We ran HSE06-D3(BJ)//r²SCAN+rVV10 on the etch step (*Si)3Si• + FNO(g) → (*Si)3SiF + NO(g) (the dangling bond taking F from FNO) on Si(111), with one F on each top Si atom (1.15 nm² cell) (remark: this method missed its lab check on barriers; no saddle was found; semilocal DFT tends to lower or remove radicals' barriers) and found that its E<sub>a</sub>,overall (largest rise from any state to a later one, incl. desorption) is 0.10 eV.
When inward diffusion of N at the Rh(100) surface (1.7 N atoms/nm², from its most stable site on the surface to that up to 2.15 Å deep) is calculated with BEEF-vdW on rescaled rev-vdW-DF2 geometries, the overall electronic energy barrier (w/o ZPVE) is 1.49 eV.
We ran rev-vdW-DF2 on outward migration of carbon at W(110) (1.8 C/nm², most stable site at 2.15–4.3 Å depth → most stable site at depth ≤ 2.15 Å) and found that its overall electronic energy barrier (w/o ZPVE) is 1.73 eV, its barrier zero-point correction ΔZPE is -0.04 eV and its rate prefactor ν at 300 °C is 8.7e+12 s⁻¹.
When the etch step *Al + *OH + HBr(g) → *Al-Br + H2O(g) (HBr turning OH into H2O) on amorphous Al2O3 with 7.2 OH per nm² (1.11 nm² cell) is calculated with ωB97M-V//r²SCAN+rVV10 (remark: not checked against measurements; a better way to the gas may need less; a higher saddle may lie on the way; a lower path may exist; one patch of a glass that a learned potential made; other bonds change too; the saddle covers only a later part of the step; the surface is metastable, as it has a lower form), the E<sub>a</sub>,overall (largest rise from any state to a later one, incl. desorption) is 0.48 eV.
When the ligand transfer F* + Hacac → acac* + HF, which hands acac to a top In atom (originally bonded to 6 F) on (01-12) surface of InF<sub>3</sub> (simulation cell with a 1.17 nm² cross-section parallel to the surface) is calculated with RPBE//r²SCAN+rVV10 (remark: r2SCAN+rVV10 missed its lab check on barriers; the barrier may be largely the molecule's release from another site; the product has a lower form), the E<sub>a</sub>,overall (largest rise from any state to a later one, incl. desorption) is 1.20 eV.
When the etch step *PtCl + *Cl → PtCl2(g) (the Pt is an adatom, and takes Cl from the terrace) on Pt(111) at a terrace loading of 0.9 Cl/nm² (simulation cell with a 1.07 nm² cross-section parallel to the surface) is calculated with r²SCAN+rVV10 (remark: not checked against measurements; its electronic state is in doubt; the open-shell product is less sure; the saddle may be that of another motion), the E<sub>a</sub>,overall (largest rise from any state to a later one, incl. desorption) is 3.54 eV.
We ran rev-vdW-DF2//r²SCAN+rVV10 on the etch step *AlH + *H → AlH2(g) (the Al is an adatom, and takes H from the terrace) on Al(111) with 0.9 H per nm² on its terrace (1.10 nm² cell) (remark: not checked against measurements; the open-shell product is less sure; the saddle may be that of another motion) and found that its E<sub>a</sub>,overall (largest rise from any state to a later one, incl. desorption) is 2.32 eV.
When outward diffusion of O at the Ru(0001) surface (1.7 O atoms/nm², from its most stable site up to 2.15 Å deep to that on the surface) is calculated with BEEF-vdW on rescaled rev-vdW-DF2 geometries, the overall electronic energy barrier (w/o ZPVE) is 0.38 eV.
We ran RPBE//r²SCAN+rVV10 on the reaction Ga(C2H5)3(g) + H* → Ga(C2H5)2* + C2H6(g) (exchange with a surface group; the molecule's C atom bonds to the surface group's H atom, and the rest of the molecule stays on the surface) at a surface P atom on H-covered InP(001)-2×2 (a single H on every dimer, surface cell of 1.39 nm²) (remark: not checked against measurements; includes a rearrangement after desorption) and found that its E<sub>a</sub>,overall incl. desorption (largest energy increase from any state to a later one) is 0.84 eV.
We ran RPBE//r²SCAN+rVV10 on the etch step *Hf + *NH2 + HCl(g) + H2O(g) → *Hf-Cl + H2O(g) + NH3(g) (HCl turning NH2 into NH3, with H2O as the proton's relay) on aminated monoclinic HfO<sub>2</sub>(001) with bridging NH<sub>2</sub> and OH densities of 3.8 and 3.8 nm⁻² (simulation cell with a 1.06 nm² cross-section parallel to the surface) (remark: not checked against measurements; a barrierless path may exist; a better way to the gas may need less; a lower path may exist; the barrier may be largely the molecule's release from another site; the surface is metastable, as it has a lower form) and found that its E<sub>a</sub>,overall (largest rise from any state to a later one, incl. desorption) is 0.40 eV.
We ran RPBE//r²SCAN+rVV10 on the etch step *Ga + *AsH + HF(g) + HF(g) → *Ga-F + *AsH-H + HF(g) (HF splitting its H-F bond over Ga and AsH, with a second HF as the proton's relay) on GaAs(110), with one OH on each top Ga and one H on each top As (simulation cell with a 1.35 nm² cross-section parallel to the surface) (remark: not checked against measurements; a better way to the gas may need less; the surface is metastable, as it has a lower form) and found that its E<sub>a</sub>,overall (largest rise from any state to a later one, incl. desorption) is 2.35 eV.
When the etch step (*O)3HfF + HF(g) + H2O(g) → (*O)2HfF2···*OH + H2O(g) (HF adding across the Hf-O back bond, with H2O as the proton's relay; Hf in place of the reacting Si atom) on OH-terminated SiO<sub>2</sub>(101) (α-cristobalite, single silanols, 4.9 OH nm⁻²) (computational cell spanning 1.63 nm² in the surface plane) is calculated with RPBE//r²SCAN+rVV10 (remark: r2SCAN+rVV10 missed its lab check on barriers; a better way to the gas may need less; no saddle was found), the effective activation energy E<sub>a</sub>,eff (largest rise from any state to any subsequent state, desorption included) is 0.50 eV.
We ran rev-vdW-DF2 on F diffusion toward the bulk at the Cu(111) surface (from the most stable adsorbed state of F to its most stable absorbed state at depth ≤ 2.15 Å, at 2.0 atoms/nm²) (remark: not checked against measurements) and found that its overall electronic energy barrier (w/o ZPVE) is 2.66 eV, its barrier zero-point correction ΔZPE is 0 eV and its rate prefactor ν at 300 °C is 2.1e+12 s⁻¹.
We ran r²SCAN+rVV10 on rescaled rev-vdW-DF2 geometries on N diffusion toward the bulk at the Al-terminated RuAl(100) surface (1.4 N atoms/nm², from the lowest-energy site within 2.15 Å below the surface to the lowest-energy site at a depth of 2.15–4.3 Å) (remark: not checked against measurements) and found that its overall electronic energy barrier (w/o ZPVE) is 1.99 eV.
When the etch step *MoO + *F → MoOF(g) (the Mo is an adatom, and takes F from the terrace) on Mo(110) at a terrace loading of 3.6 F/nm² (simulation cell with a 1.12 nm² cross-section parallel to the surface) is calculated with r²SCAN+rVV10 (remark: not checked against measurements; the open-shell product is less sure), the E<sub>a</sub>,overall (largest rise from any state to a later one, incl. desorption) is 5.43 eV.
When the reaction SiH4(g) + Cl* → SiH3* + HCl(g) (exchange with a surface group; the two bonds swap partners) at a surface Ge atom next to Si on Cl-terminated Si(001)-(2×1) (cell cross-section 2.36 nm² parallel to the surface) is calculated with ωB97M-V//r²SCAN+rVV10 (remark: not checked against measurements; a higher saddle may lie on the way; includes a rearrangement after desorption; other bonds change too; the saddle covers only a later part of the step), the E<sub>a</sub>,overall incl. desorption (largest energy increase from any state to a later one) is 1.71 eV.